Task: estimate the r²SCAN result for the CaRh$_{2}$In$_{2}$(100) surface (P4/mbm) (outermost layer a half layer of Ca, subsurface RhIn).
Answer: work function Φ 2.68 eV

Task: estimate the r²SCAN result for the (010) surface of Bi2WO6 (C2/m) (ending in Bi2WO6 over Bi2WO6).
Answer: calculated surface band gap 2.40 eV

Task: estimate the r²SCAN result for the (100) surface of AgInP2O7 (P21/c) (ending in O over O and P).
Answer: surface energy σ 0.54 J/m2

Task: estimate the r2SCAN with HSE06 band edges result for Ta vacancy in TaRuAs (F-43m) (in the growth that favours it most).
Answer: formation energy ΔE$_{f}$ with the Fermi level at the center of the bandgap 1.74 eV

Q: What does HSE06 give for interstitial H in CdZnS2 (Pmc21)?
A: The (+/-) charge transition level above the VBM is 2.12 eV and the (+/-) charge transition level below the CBM is 0.50 eV.

Task: estimate the r2SCAN+rVV10 result for the AgCd$_{2}$GaSe$_{2}$S$_{2}$(31$\bar{3}$) surface (Cm) (outermost layer GaS, subsurface AgCdSe and, on the other side, outermost layer CdSeS, subsurface AgCdSe).
Answer: surface energy averaged over both terminations 0.42 J/m2 and isotropic part of the mean tensile surface stress 0.3 N/m

Task: estimate the r²SCAN result for the CaNi$_{2}$Al$_{8}$(110) surface (Pbam) (outermost layer 2 Al (out of 3 Al), subsurface Al).
Answer: work function Φ 3.97 eV

Q: What does r2SCAN with HSE06 band edges give for an Ag vacancy defect in Ag$_{2}$GaBS$_{4}$ (I$\bar{4}$) (2c site at fractional coordinates (0, 0.5, 0.25), growth optimized for forming this defect)?
A: The defect formation energy of the 0 charge state for E$_{F}$ at the valence band edge is 1.12 eV and the defect formation energy of the -1 charge state for E$_{F}$ at the valence band edge is 1.26 eV.

Q: What does r2SCAN with HSE06 band edges give for an O vacancy defect in ScVO$_{4}$ (Cmcm) (at (0, 0.24, 0.04), Wyckoff 8f, defect E$_{form}$ minimized over allowed chemical potentials) (remark: further charges may be stable)?
A: The defect formation energy of the +2 charge state for E$_{F}$ at the valence band edge is -3.09 eV, the defect formation energy of the +1 charge state for E$_{F}$ at the valence band edge is -0.84 eV and the defect formation energy of the 0 charge state for E$_{F}$ at the valence band edge is 2.84 eV.

Q: What does r2SCAN with HSE06 band edges give for Ni at the Ca position in CaAg$_{2}$O$_{4}$ (I4$_{1}$/a)?
A: The ZPL of the conduction-band-to-defect transition (initial charge state +1) is 1.38 eV, the lattice reorganization energy λ (e⁻ capture, initial q = +1) is 0.38 eV, the ⟨ħω⟩ (e⁻ capture, initial q = +1) is 42 meV, the Huang–Rhys factor (lower bound) for electron capture in the +1 charge state is 9.2, the classical NMP barrier (e⁻ capture, initial charge state +1) is 0.66 eV and the photoluminescence peak energy for radiative recombination of a conduction-band electron with the defect in charge state +1 is 1.00 eV.

Q: What does r2SCAN+U+rVV10 give for Co$_{3}$MnO$_{8}$ (R$\bar{3}$m)?
A: The magnetization M is 0.00 Bohr magnetons per atom.

Q: What does r2SCAN with HSE06 band edges give for P at the S position in antifluorite Na$_{2}$S?
A: The luminescence band width at room temperature for capture of a hole by the defect with charge -1 is 0.42 eV.